Ra2AuO3, film with its surfaces parallel to the (001) planes, film thickness ~13 Å, plane indexed on the ordered lattice by TM → E_vac − E_F 1.32 eV
tetragonal Sc5Sb4S(100) surface [I4/mmm, tetragonal], 8.1 Å thick film by DFT-HSE06 → E_vac − E_F 3.86 eV
Sc3PtGa5 [P-62m], (10-10) surface, 17.2 Å film by r²SCAN+SOC → E_vac − E_F 3.82 eV
AuIn2 [Fm-3m], (311) surface, 11.8 Å film by DFT-PBEsol → E_vac − E_F 4.36 eV